Calculated properties

bare buckled-dimer Si(100)-p(2×2) surface, band of the skeletal bend at N bonded to two C and Si (mixed with the motion of the slab's own bonds; skeletal bend at Si bonded to N and three Si; the lower in wavenumber of 2 such; one mode per cell) at the reacting site after the step Hf(NEtMe)4 → Hf(NEtMe)3* + NEtMe*, 1.2 nm² surface cell
functional: rev-vdW-DF2
remark: not checked against measurements; the product may have lower forms; less sure, as it couples to atoms that were held
absolute IR intensity A per cell (E-field perpendicular to the surface): 0.2 km/mol